When Ag1 Ga3 Sr1 in I4mm, tetragonal is calculated with BLYP, the electronic DOS in a window of about ±0.2 eV centered on the Fermi energy is 0.344 states/eV per atom.
We ran r²SCAN on Pb2FeBiO6 in Fm-3m and found that its electronic DOS in a window of about ±0.2 eV centered on the Fermi energy is 0.068 states/eV per atom, its spin polarization near the Fermi level is 45.39 % and its largest local magnetic moment (spin contribution) is 4.035 μ_B.
We ran GGA-PBEsol on TiO in F-43m and found that its formation energy per atom is -2.25 eV per atom. Experiment gives TiO (cubic, Fm-3m) a formation enthalpy of -519.7 kJ/mol (298 K).
We ran r²SCAN on Ir1 Rh7 in Fm-3m, cubic and found that its volume is 13.8 Å3/atom.